Computed values

## SiO2(101) (α-cristobalite, 4.9 single silanols/nm²), band of the Si-O stretch of O bonded to Hf and Si (mixed with the Hf-O stretch of O bonded to Hf and Si; motion of the slab's own bonds; one mode per cell) at the reacting site after the step O-HfCl3* + HCOOH → O-HfCl2(O2CH)* + HCl (earlier: HfCl4 binds at O-H and loses Cl as HCl), computational cell 1.6 nm² in area
rev-vdW-DF2 results
remark: the product may have lower forms
avg. bond length (stretching bonds): 1.629 Å

## p(2×2)-O on Ru(0001) at a quarter monolayer in hcp hollows, band of the symmetric N-C stretch of CH3 bonded to N (4 modes per cell) at the reacting site after the step Hf(NMe2)4 → Hf(NMe2)3* + NMe2*, computational cell 1.0 nm² in area
r²SCAN+rVV10 results
remark: the product may have lower forms
avg. bond length (stretching bonds): 1.461 Å
longitudinal interatomic force constant (Cartesian IFC) of the bond: 18.6 eV/Å²

## Si0.5Ge0.5(100) with OH on the Si atom and H on the Ge atom of every dimer, alternating sides along the row, band of the symmetric Hf-N stretch of N bonded to two C and Hf (mixed with the rock of CH3 bonded to N; symmetric N-C stretch of CH3 bonded to N; one mode per cell) at the reacting site after the step O-H* + Hf(NMe2)4 → O-Hf(NMe2)3* + HNMe2, computational cell 1.2 nm² in area
rev-vdW-DF2 results
remark: one random arrangement of the alloy; the product may have lower forms
avg. bond length (stretching bonds): 2.027 Å

## bare Ir(111), band of the symmetric C-H stretch of CH3 bonded to Si (2 modes per cell) at the reacting site after the step SiMe3* → SiMe2* + Me* (earlier: SiMe3(NMe2) dissociates at its bond to NMe2), 1.0 nm² cell
r²SCAN+rVV10 results
remark: the product may have lower forms
avg. bond length (stretching bonds): 1.096 Å
longitudinal interatomic force constant (Cartesian IFC) of the bond: 29.4 eV/Å²

## clean Mo(110), band of the antisymmetric Mo-C stretch of C bonded to three Mo and O (mixed with the skeletal bend at C bonded to three Mo and O; one mode per cell) at the reacting site after the step W(CO)6 → W(CO)5* + CO*, computational cell 1.1 nm² in area
r²SCAN+rVV10 results
remark: the product may have lower forms
avg. bond length (stretching bonds): 2.312 Å
longitudinal interatomic force constant (Cartesian IFC) of the bond: 4.7 eV/Å²
participation of the named motion in the band: 60 %

## bare Ge(001)-2×1, band of the antisymmetric Si-Cl stretch of Cl bonded to Si (mixed with the bend of GeH bonded to three Ge; 2 modes per cell) at the reacting site after the step SiH2Cl2(g) → SiHCl2* + H* (at the two atoms of one dimer (bare Ge and bare Ge)), computational cell 2.6 nm² in area
rev-vdW-DF2 results
remark: the product may have lower forms
avg. bond length (stretching bonds): 2.076 Å

## otherwise hydrogen-covered 3C-SiC(001)-2×1, band of the Si-H stretch of SiH bonded to two C and Si (one mode per cell) beside the reacting site before the step C2H2(g) → C2H2* (at the two atoms of one dimer (bare Si and bare Si)), computational cell 1.5 nm² in area
rev-vdW-DF2 results
avg. bond length (stretching bonds): 1.494 Å

## amorphous InGaZnO4 slab bearing 6.9 OH per square nanometer of surface, band of the In-O stretch of OH bonded to Ga and In (mixed with the bend of OH bonded to Ga and In; one mode per cell) at the reacting site before the step O-H* + O-AlCl2* → (O)2AlCl* + HCl (earlier: AlCl3 monomer binds at O-H and loses Cl as HCl), computational cell 1.2 nm² in area
r²SCAN+rVV10 results
remark: one small patch, and a learned potential made the glass; other bonds also changed, which the equation doesn't show
avg. bond length (stretching bonds): 2.146 Å
longitudinal interatomic force constant (Cartesian IFC) of the bond: 7.2 eV/Å²

## amorphous Si3N4 surface carrying 4.3 × 10¹⁴ NH2/cm² and 4.3 × 10¹⁴ NH/cm², band of the symmetric N-H stretch of hydrogen-bonded NH2 bonded to Si (mixed with the antisymmetric N-H stretch of weakly hydrogen-bonded NH2 bonded to Si; one mode per cell) at the reacting site before the step N-H* + HfCl4 → N-HfCl3* + HCl, computational cell 1.2 nm² in area
rev-vdW-DF2 results
remark: one small patch, and a learned potential made the glass
avg. bond length (stretching bonds): 1.018 Å

## hydroxylated α-Al2O3(0001), with 15.3 bridging OH per nm², band of the C-C stretch of CH bonded to two C and Ru (mixed with the bend of CH bonded to two C and Ru; scissor of CH2 bonded to two C; one mode per cell) at the reacting site after the step Ru(chd)(CO)3 → Ru(chd)(CO)2* + CO (chd = 1,3-cyclohexadiene), 1.4 nm² cell
rev-vdW-DF2 results
remark: the product may have lower forms
avg. bond length (stretching bonds): 1.420 Å

## Si(111), with one CH3 on each top Si atom, band of the Si-C stretch of CH3 bonded to Si (9 modes per cell), 1.2 nm² cell
PBEsol results
avg. bond length (stretching bonds): 1.907 Å

## HfO2(-111) (monoclinic, hydroxylated, terminal OH 2.3/nm², bridging OH 2.3/nm²), band of the symmetric Hf-O stretch of OH bonded to two Hf (mixed with the bend of OH bonded to two Hf; Hf-O stretch of OH bonded to two Hf; 2 modes per cell) at the reacting site after the step O-H* + HfCl4 → O-HfCl3* + HCl, computational cell 1.3 nm² in area
PBEsol results
remark: the product may have lower forms
avg. bond length (stretching bonds): 2.104 Å